Computed values

Si2C3 (I-4m2, #119) (ε_[001] = -1.2%, uniaxial) was studied in hybrid DFT (HSE06), where its calculated band gap equals 2.17 eV.